DFT results

At the HSEsol+SOC level, the La1 P1 S1 Y1 (11-20) surface (R3m, No. 160) (4.0 Å thin film) (remark: doubtful: it includes the strain energy of another functional's geometry) shows a surface formation energy of 1.21 J m-2.
According to MACE-MPA-0 (machine-learned potential), the (10-10) surface of InNiF6 (R-3) (7.3 Å film) has a surface formation energy of 0.51 J m-2.
At the SevenNet-0 (machine-learned potential) level, the N4 Nb1 Ta2 V1 (11-20) surface (P-6m2, No. 187) (4.3 Å thin film) shows a surface formation energy of 1.99 J m-2.
According to N12, the Br2 Cl4 Cs2 Sn1 (100) surface (I4/mmm, No. 139) (3.8 Å thin film) (remark: doubtful: it includes the strain energy of another functional's geometry) has a surface formation energy of 0.05 J m-2.
According to DFT-PBEsol, the Be1 S2 Zn1 (110) surface (I-42d, No. 122) (7.2 Å thin film) has a surface formation energy of 0.63 J m-2.
According to DFT-r2SCAN, the Al3 Cu1 Pd4 (110) surface (P4/mmm, No. 123) (4.3 Å thin film) has a surface formation energy of 1.43 J m-2.
At the DFT-PBEsol level, the Au2 La1 Zn2 (100) surface (I4/mmm, No. 139) (8.2 Å thin film) shows a surface formation energy of 1.16 J m-2.
According to PET-OMat-S (machine-learned potential), the Ba1 In1 (010) surface (Cmcm, No. 63) (6.2 Å thin film) has a surface formation energy of 0.23 J m-2.
At the DFT-HSE06 level, the Au1 Ca1 In2 (001) surface (Cmcm, No. 63) (11.3 Å thin film) (remark: doubtful: it includes the strain energy of another functional's geometry) shows a surface formation energy of 0.98 J m-2.
At the SevenNet-0 (machine-learned potential) level, the (010) surface of AuAg4In (Cmmm) (12.5 Å film) shows a surface formation energy of 1.06 J m-2.
At the PET-OMat-S (machine-learned potential) level, the Cu1 Mg1 P2 Y1 (11-20) surface (P3m1, No. 156) (8.0 Å thin film) shows a surface formation energy of 0.97 J m-2.
At the PET-OMat-S (machine-learned potential) level, the (010) surface of Sc5HfN6 (C2/m) (4.7 Å film) shows a surface formation energy of 2.76 J m-2.
According to DFT-PBEsol, the Ge2 Mn1 Sc2 (100) surface (P4/mbm, No. 127) (6.5 Å thin film) (remark: not the ground state) has a surface formation energy of 1.86 J m-2.
According to r2SCAN+SOC, the Fr1 Lu1 S2 (11-20) surface (R-3m, No. 166) (9.9 Å thin film) has a surface formation energy of 0.55 J m-2.
At the WC level, the Cu1 La3 (100) surface (Imm2, No. 44) (9.0 Å thin film) (remark: doubtful: it includes the strain energy of another functional's geometry) shows a surface formation energy of 1.13 J m-2.
According to MACE-MPA-0 (machine-learned potential), the O4 Ru1 Ta1 (110) surface (I4_1md, No. 109) (4.8 Å thin film) has a surface formation energy of 1.11 J m-2.